Computed values

Q: What does DFT-r2SCAN give for monoclinic ordered PdCd1.5Hg0.5Al in #6 (remark: doubtful: it includes the strain energy of another functional's geometry)?
A: The mixing enthalpy with respect to Pm PdCd2Al and Pm PdHg2Al is 9.976 meV/atom.